compound & space group & functional & remark & formation energy [eV/atom] & experimental value \\
\hline
PdMoS4 & Imma & PBEsol & - & -0.36 & - \\
Ca2TiSnO6 & P4/mmm & SevenNet-l3i5 (machine-learned potential) & - & -2.57 & - \\
Li6CoBi2 & P-62m & PET-OMat-S (machine-learned potential) & - & -0.10 & - \\
YSc2InN4 & P4mm & PBEsol & - & -1.43 & - \\
BaPbTi2O6 & P4/mmm & LDA & doubtful: it includes the strain energy of another functional's geometry & -3.04 & - \\
GeSb2Te4 & I-4m2 & PW91 & - & -0.01 & GeSb2Te4 (layered tetradymite-like, R-3m): formation enthalpy -79.14 kJ/mol (298 K, silver-saturated, extrapolated from 455-505 K, EMF of galvanic cells) \\
InAgO & P-42m & MACE-MPA-0 (machine-learned potential) & doubtful: it relaxed to a cell whose proportions differ from the given one's by over 8% & -0.36 & - \\
SnSi4C5 & R3m & LAK & - & 0.05 & - \\
RuCoPtSi6 & P3m1 & PET-OMat-S (machine-learned potential) & - & -0.40 & - \\
cubic RuSe2 & - & PBEsol & - & -0.49 & formation enthalpy -170.55 kJ/mol, or -0.5892 eV/atom \\
RuRhAl2 & P4/mmm & r2SCAN & doubtful: it includes the strain energy of another functional's geometry & -0.96 & - \\
zinc-blende ZnS & F-43m & PW91 & doubtful: it includes the strain energy of another functional's geometry & -0.85 & formation enthalpy -205.98 kJ/mol (298 K, more stable of two crystalline forms) \\
In2GaAlN4 & Pm & PET-OMat-S (machine-learned potential) & - & -0.38 & - \\
Cs2AuPCl6 & P4/mmm & PET-OMAD-S (machine-learned potential) & - & -1.09 & - \\
SiGe & P21 & PET-OMat-S (machine-learned potential) & - & 0.02 & - \\
Te8Se & C2 & PBEsol & - & -0.01 & - \\